elementary step CH3OH* → CH2OH* + H* over Mo(110) in the presence of 1.7 adsorbed PhEt molecules per nm², 1.75 nm² cell, PhEt: ethylbenzene | harmonic transition-state theory on optB88-vdW//rev-vdW-DF2 (remark: the same calculation in rev-vdW-DF2 missed its lab check on clean surfaces' barriers; the search may have missed a lower arrangement of the layer; any barrier to entering the layer is left out) | log10 of the reactive uptake coefficient at 300 °C, excluding site blocking by the layer -3.5